- BiGaGe7O18 (space group P-1): HSE06 with spin-orbit coupling where it matters electron effective mass m* 0.34 m_0